Calculated properties

When gaseous ZnH(SiMe3) (name: hydrido(trimethylsilyl)zinc) is calculated with binary-encounter-Bethe (BEB) theory on G0W0 levels//ωB97X-D3(BJ) (remark: not checked against measurements), the electron energy at the peak of the ionization cross section is 70 eV.

We ran RPBE at r2SCAN's lattice on a B_Ga-Mn_Ga pair in wurtzite GaN (C1-symmetric defect with net charge 0) and found that its mean distance from B to 4 N neighbours (for the defect's B) is 1.644 Å.

When the precursor complex in the gas-phase ligand metathesis of MoH₂(O)Cl₂ with AlH₃ giving MoH₃(O)Cl and AlH₂Cl (2S+1 = 1) is calculated with ωB97M-V//ωB97X-D3(BJ) (remark: not checked against measurements), the enthalpy at 298 K relative to the separated reactants is -107.5 kJ/mol.

We ran rev-vdW-DF2 on the reaction CH3NC(CH3)O* + O* → CH3C(O)NCH2* + OH* on Ni(111) (remark: the program warned about an electronic state) and found that its C-H distance in the transition state (breaking bond) is 1.67 Å, its H-O distance in the transition state (forming bond) is 1.06 Å, its magnitude of the transition state's imaginary frequency (rigid slab) is 484 cm-1, its net Bader charge on the adsorbate in the transition state is -1.03 e and its zero-point correction to the forward barrier is -0.14 eV.

When a C atom (bonded to 3 H and N; one of 4 alike) of intact adsorbed SiMe2(NMe2)2 on bare In₀.₅Ga₀.₅As(110) surface (adsorbate coverage of 0.69 per nm²) is calculated with PBEsol ΔSCF on r2SCAN+rVV10 geometries (remark: not checked against measurements; the alloy is an ordered stand-in), the core-level C 1s binding-energy shift (relative to C bonded to 3 H and N in gaseous SiMe2(NMe2)2) is -0.25 eV.

When the reaction Al(CH3)2Cl* → Al(CH3)Cl* + CH3* on Al-terminated θ-CuAl2(001) precovered with 2.2 Me-amd per nm² (1.83 nm² cell, Me-amd: N,N'-dimethylacetamidinate) is calculated with harmonic transition-state theory on rev-vdW-DF2 (remark: this method missed its lab check on clean surfaces' barriers; the layer has a lower arrangement that the search missed; the barrier may be too high, as the path starts above the reactants' lowest state; counts from the reactant's rearranged layer; the top may be too high, as its layer is in a higher form than the reactant's; may be too fast, as any rise to the separated fragments isn't counted), the log10 of the reaction probability per collision from the gas (300 °C, if the layer doesn't block it) is -1.7.

We ran B3LYP-D4/C-PCM on the first transition state in the aqueous cleavage of the Si-Si bond of Si(OH)-Si at a corner of a ten-atom cage cut from silicon and capped with H, as on a (111) face (a cluster model of silicon) by HF2⁻ with NH4⁺ (3 further explicit waters, etchant at 1 mol/L, its parts already together, associative path; at this point: Si-F forms) and found that its Si-Si distance (bond to the leaving group) is 2.348 Å, its magnitude of the imaginary frequency is 100 cm-1, its Si-F distance (forming bond) is 2.188 Å and its angle between the forming bond and the bond to the leaving group is 83 degrees.

When Mo in place of Ru at the RuAl(110) / TaN(0001) (WC-type, Ta-terminated) coincidence interface (1 solute per 1.51 nm², 6:10 surface unit cell match, twist angle 24.7°, TaN strain 1.6% and -0.5%) is calculated with PBEsol (remark: not checked against measurements; an idealized interface, with no sites tried inside the TaN), the segregation energy from a substitutional site in bulk RuAl (negative if bound) (most stable site) is -0.16 eV.

When interstitial Cu in alpha-MoO3 in Pnma (with the pure elements as reservoirs) is calculated with HSE06 (remark: a lower state may be missing; not checked against measurements), the formation energy with Fermi level in mid gap is -0.68 eV, the most stable charge with Fermi level in mid gap is 2 e, the formation energy with Fermi level at valence band top (charge +3) is -4.42 eV, the formation energy with Fermi level at valence band top (charge +2) is -4.20 eV, the formation energy with Fermi level at valence band top (charge +1) is -1.92 eV and the formation energy with Fermi level at valence band top (charge 0) is 1.28 eV.

When the reaction MoCp(CO)2(NO)* → MoCp(CO)(NO)* + CO* on Mo(321) precovered with 6.6 CO per nm² (1.67 nm² cell) is calculated with harmonic transition-state theory on RPBE//rev-vdW-DF2 (remark: the saddle has no imaginary mode on a rigid slab; may be too fast, as any rise to the separated fragments isn't counted), the log10 of the forward rate constant in s⁻¹ (200 °C) is 11.4, the log10 of the forward rate constant in s⁻¹ (300 °C) is 11.7, the log10 of the forward rate constant in s⁻¹ (400 °C) is 11.9 and the log10 of the reaction probability per collision from the gas (300 °C, if the layer doesn't block it) is 0.0.

We ran HISS on Ge dangling-bond defect of the Ge_2O≡Ge type near the interface of GeO₂ on Ge(001) (0.9 Å into the Ge from interface 1, total charge 0, reaction: Ge• + NH3 → Ge-NH2 + H) (remark: one path at one site in one model; the dangling bond's spin starts on another atom; the bonds that change differ from those named; the released atom ends up bonded, not free; not checked against measurements) and found that its energy of the initial state relative to the neutral dangling bond alone and NH3 in the gas is -0.63 eV, its energy of the transition state relative to the neutral dangling bond alone and NH3 in the gas is 1.27 eV and its energy of the final state relative to the neutral dangling bond alone and NH3 in the gas is 0.82 eV.

When a Zn atom (bonded to 4 O; 3.62 Å from the defect) at interstitial H (charge +1; as a hydroxyl; nearest metals Ga at 2.4 Å, Ga at 2.5 Å, Zn at 2.8 Å, In at 3.4 Å and Zn at 3.5 Å) in amorphous phase of In-Ga-Zn-O with 1:3:6 cation stoichiometry is calculated with r2SCAN (remark: such values missed their lab check; a learned potential made the glass), the quadrupole coupling C_Q of ⁶⁷Zn is -18.2 MHz and the field-gradient asymmetry η is 0.79.

We ran TASK on interstitial H near the Al₂O₃/As-terminated GaAs(001) interface (7.3 Å into the GaAs from interface 2, the lower As-terminated (001) face of GaAs against Al2O3, bonded to 1 As + 1 Ga at charge +1, bonded to 1 Ga at charge -1) (remark: one site in one model; a metastable level in HSE06; the same calculation in HSE06 missed its lab check) and found that its transition level above valence band of GaAs (+1/0) is 1.06 eV.

When an In atom (neighbours O at 2.12, 2.17, 2.18, 2.21 and 2.39 Å; H at 1.82 Å; nearest metal Ga at 3.15 Å; 1.82 Å from the defect) at an O vacancy with one H 2.6 Å away (charge -1; as H on metal; the missing O was bonded to 3 In; the metals nearest to the vacant site are In at 1.9 Å, In at 2.2 Å, In at 2.3 Å, In at 2.9 Å and Zn at 3.2 Å) in amorphous In-Ga-Zn oxide (In:Ga:Zn = 10:1:1) is calculated with r2SCAN (remark: such values missed their lab check, which had only other elements; a learned potential made the glass; it may ionize in a larger cell; metals trap two of the electrons, and in HSE06 such forms are almost never as stable as charge +1), the quadrupole coupling C_Q of ¹¹⁵In is -174 MHz and the field-gradient asymmetry η is 0.86.

When the band of the Hf-O stretch of O bonded to Hf and two Zn (mixed with the Zn-O stretch of O bonded to Hf and two Zn; skeletal bend at Zn bonded to four O; one mode per cell) at the reacting site after the step O-HfCl3* + H2O → O-HfCl2(OH)* + HCl (earlier: HfCl4 binds at O-H and loses Cl as HCl) on amorphous InGaZnO₄ surface model (OH coverage = 6.9 nm⁻²) (1.2 nm² per periodic cell) is calculated with rev-vdW-DF2 (remark: not checked against measurements; one small patch, and a learned potential made the glass; other bonds also changed, which the equation doesn't show; the product may have lower forms), the infrared intensity (per cell, field normal to the surface) is 41 km/mol.

We ran r2SCAN-D4/SMD//B3LYP-D4 on the aqueous reaction of HF with Si(OH)₃–NH₂ (a molecular model of silicon nitride) to cleave the Si–N linkage (etchant 1 mol dm⁻³, 1 additional explicit solvent water, associative mechanism) (remark: this method missed its lab check; the change with temperature is unreliable; another of the molecules may react from a side branch more easily; ωB97M-V's Si-N barriers are far below those from measured etch rates) and found that its log10 of the Eyring rate per bond in s⁻¹ (80 °C, 1 mol/L of etchant) is 8.7.